Within DFT-r2SCAN, cesium hexachlorotungstate(V) (C2/c) (remark: the magnetic order is undecided) is found to have a net magnetic moment μ of 0.00 Bohr magnetons per atom.

Sr2PtTe (Fm-3m) was studied in DFT-r2SCAN, where its net magnetic moment μ equals 0.00 Bohr magnetons per atom.

Within r2SCAN+rVV10, YSeI (Pmmn) is found to have a net magnetic moment μ of 0.00 Bohr magnetons per atom.

Cu2ZnSnTe3Se (Cm) was studied in DFT-HSE06, where its net magnetic moment μ equals 0.00 Bohr magnetons per atom.

Within DFT-r2SCAN, Zr3BeO (Cmcm) is found to have a net magnetic moment μ of 0.00 Bohr magnetons per atom.

Within DFT-r2SCAN, Be15FeS16 (I-43m) (remark: the magnetic order is undecided) is found to have a net magnetic moment μ of 0.12 Bohr magnetons per atom.

SrRhTeO6 (P312) was studied in DFT-r2SCAN (remark: the magnetic order is undecided), where its net magnetic moment μ equals 0.11 Bohr magnetons per atom.

Sc4AsSe4 (I4/m) was studied in DFT-r2SCAN, where its net magnetic moment μ equals 0.00 Bohr magnetons per atom.

Mg7Tl5 (Cmmm) was studied in r2SCAN+rVV10, where its net magnetic moment μ equals 0.00 Bohr magnetons per atom.

Nd4PTe3 (Cmmm) was studied in DFT-r2SCAN (remark: 4f moments left out), where its net magnetic moment μ equals 0.00 Bohr magnetons per atom.

Within r2SCAN+U, Ca8PbZnFe6Si16O48 (C2) (remark: the magnetic order is undecided) is found to have a net magnetic moment μ of 0.10 Bohr magnetons per atom.

Within DFT-r2SCAN, Ni4PdPt3 (P4/mmm) is found to have a net magnetic moment μ of 0.64 Bohr magnetons per atom.

La2URu2 (C2/c) was studied in DFT-r2SCAN, where its net magnetic moment μ equals 0.00 Bohr magnetons per atom.

ordered CdSiAs0.5P1.5 (P-4) was studied in r2SCAN+rVV10, where its net magnetic moment μ equals 0.00 Bohr magnetons per atom.

Y3Zn4Al7 (C2/m) was studied in DFT-r2SCAN, where its net magnetic moment μ equals 0.00 Bohr magnetons per atom.

BeZn15Ge16P32 (I-4) was studied in DFT-r2SCAN, where its net magnetic moment μ equals 0.00 Bohr magnetons per atom.